1. GeTeS (space group P2_1/c): DD-r²SCANH with spin-orbit coupling calculated energy gap 1.59 eV
2. Hg3I2 (space group Fdd2): r²SCAN+D4 calculated energy gap 1.32 eV
3. Be2CdTe3 (space group Cc): hybrid DFT (HSE06) calculated energy gap 2.70 eV
4. Al9Si2O16(BO3) (space group Cm): DD-RSH-CAM calculated energy gap 9.33 eV
5. CdLi2I4 (space group Pnma): hybrid DFT (HSE06) calculated energy gap 3.82 eV
6. GaKSb4 (space group Pnma): DFT (r2SCAN) calculated energy gap 0.58 eV
7. Ba(IO3)2 (space group C2/c): DFT (r2SCAN) calculated energy gap 4.13 eV
8. SnInSe (space group R-3m): r²SCAN+rVV10 calculated energy gap 0.00 eV